{"formula": "reaction Al(Me-amd)(CH3)* → Al(CH3)* + Me-amd* on Rh(111)", "case": "Me-amd: N,N'-dimethylacetamidinate", "xc": "rev-vdW-DF2", "remark": "this method puts whole depositions too far uphill", "energy change of the surface reaction, each species adsorbed on its own [eV]": 0.32}
{"formula": "clean TiN (100) facet", "case": "reaction RuCp2 → C10H9Ru* + H* (by C-H scission, on the surface's metal atoms; RuCp2 = bis(cyclopentadienyl)ruthenium), 1.16 nm² cell", "xc": "r2SCAN+rVV10", "remark": "not checked against measurements; a structure isn't fully relaxed", "ΔE_rxn (separated reactants → adsorbed products) [eV]": 0.62}
{"formula": "RuO(C₆H₆)* → Ru(C₆H₆)* + O* on Ru(10-15)", "xc": "rev-vdW-DF2", "remark": "this method puts whole depositions too far uphill; a bond is so stretched that an adsorbate may be little more than its pieces", "energy change of the surface reaction, each species adsorbed on its own [eV]": -0.56}
{"formula": "the reaction Ni(tmeda)Cl* + Al(CH3)2Cl2* → Ni(tmeda)(CH3)Cl* + Al(CH3)Cl2* on Al/Ni-terminated NiAl(110)", "case": "tmeda: tetramethylethylenediamine", "xc": "r2SCAN+rVV10//rev-vdW-DF2", "remark": "this method puts whole depositions too far uphill; a bond is so stretched that an adsorbate may be little more than its pieces", "energy change of the surface reaction, each species adsorbed on its own [eV]": 0.28}
{"formula": "the reaction Si2H6* + Br* → SiH3SiH2* + HBr* on Mo(111)", "xc": "optB88-vdW//rev-vdW-DF2", "remark": "not checked against measurements", "energy change of the surface reaction, each species adsorbed on its own [eV]": 1.05}
{"formula": "decomposition of SiI₃* into SiI₂* and I* over Si/Ti-terminated TiSi₂(131) in the C54 phase (lattice constants ordered a < b < c)", "xc": "optB88-vdW//rev-vdW-DF2", "remark": "not checked against measurements", "energy change of the surface reaction, each species adsorbed on its own [eV]": -0.44}
{"formula": "OH-terminated amorphous InGaZnO₄ (6.9 OH/nm²)", "case": "reaction O-H* + HfCl4 → O-HfCl3* + HCl (first ligand exchange), 1.16 nm² cell", "xc": "HSE06-D3(BJ)//r2SCAN+rVV10", "remark": "not checked against measurements; one patch of a glass that a learned potential made", "overall reaction energy, from separated reactants to separated products [eV]": -1.49, "reaction energy from separated reactants to adsorbed products, before desorption [eV]": -1.97, "energy needed to release the adsorbed product into the gas phase [eV]": 0.47}
{"formula": "CHCHCHCCHO* → CCHCHCCHO* + H* on Ir(111)", "xc": "optB88-vdW//rev-vdW-DF2", "remark": "not checked against measurements", "energy change of the surface reaction, each species adsorbed on its own [eV]": 0.08}
{"formula": "the reaction Si3H8* → SiH3SiH2* + SiH3* on Si-terminated Mo3Si(110)", "xc": "r2SCAN+rVV10//rev-vdW-DF2", "remark": "not checked against measurements; an adsorbate has partly split", "energy change of the surface reaction, each species adsorbed on its own [eV]": -1.31}
{"formula": "the reaction Co(NO)* → Co* + NO* on Al/Co-terminated CoAl(110)", "xc": "r2SCAN+rVV10//rev-vdW-DF2", "remark": "this method puts whole depositions too far uphill; the energy of spin polarization is rev-vdW-DF2's; the program warned about an electronic state; the slab's lower magnetic state isn't used", "energy change of the surface reaction, each species adsorbed on its own [eV]": -0.02}
{"formula": "a-SiO₂ with a surface OH coverage of 4.1 per nm²", "case": "reaction [C6H4N3]* + MoCl5 → Cl* + [C6H4N3]MoCl4 at a full inhibitor layer of benzotriazole (bound by benzotriazole + OH* → C6H4N3* + H2O; 2.1 per nm²), less one molecule per cell,, 1.45 nm² cell", "xc": "rev-vdW-DF2//r2SCAN+rVV10", "remark": "not checked against measurements; one patch of a glass that a learned potential made; the reference layer relaxed to a lower form; the slab has a lower form", "ΔE_rxn (separated reactants → adsorbed products) [eV]": -0.47, "energy of the separated products relative to the separated reactants [eV]": 0.56}
{"formula": "Si(100)-(2×1) with H-Si-Si-H surface dimers (one H per dimer atom)", "case": "reaction Si-H* + Ge2H6 → Si-GeH2(GeH3)* + H2, 1.18 nm² cell", "xc": "rev-vdW-DF2//r2SCAN+rVV10", "remark": "not checked against measurements", "reaction energy (from the separated reactants to the separated products, with the product in its lowest form found) [eV]": -0.49}
{"formula": "dissociation of adsorbed CH₃CH₂CH₃ into CH₃CH₂CH₂* and H* on Si-terminated t-WSi₂(112) (tetragonal)", "xc": "r2SCAN+rVV10//rev-vdW-DF2", "remark": "not checked against measurements", "energy change of the surface reaction, each species adsorbed on its own [eV]": -1.05}
{"formula": "amorphous HfO2 with 6.7 OH per nm²", "case": "reaction [C4H9S]* + Hf(OtBu)4 → OtBu* + [C4H9S]Hf(OtBu)3 (Hf(OtBu)4 = tetrakis(tert-butoxo)hafnium) at a full inhibitor layer of butanethiol (bound by BuSH + OH* → C4H9S* + H2O; 3.3 per nm²), less one molecule per cell,, 1.19 nm² cell", "xc": "r2SCAN+rVV10", "remark": "not checked against measurements; in the adsorbed product the ligand only bridges to the surface; one patch of a glass that a learned potential made", "ΔE_rxn (separated reactants → adsorbed products) [eV]": -0.06}
{"formula": "ligand dissociation step *Al(N(CH₃)₂)3 → *Al(N(CH₃)₂)2 + *N(CH₃)₂ over the Al–Sc-terminated Al₃Sc (111) facet", "xc": "r2SCAN+rVV10//rev-vdW-DF2", "remark": "this method puts whole depositions too far uphill", "energy change of the surface reaction, each species adsorbed on its own [eV]": 0.04}
{"formula": "the reaction SiH2* → SiH* + H* on W(110)", "xc": "rev-vdW-DF2", "remark": "not checked against measurements", "energy change of the surface reaction, each species adsorbed on its own [eV]": -0.44}